B3LYP-D4/C-PCM run on second transition state in the aqueous cleavage of the Si-B bond of SiH2(OH)-BH3⁻ (a cluster model of boron-doped silicon) by water (helped by NH3), 3 further explicit waters, etchant at 1 mol/L, direct path with no adduct; at this point: Si-O forms, Si-B breaks and 2 H transfers finished: Si-B distance (bond to the leaving group) = 2.587 Å, magnitude of the imaginary frequency = 97 cm-1, Si-O distance (forming bond) = 2.561 Å, angle between the forming bond and the bond to the leaving group = 152 degrees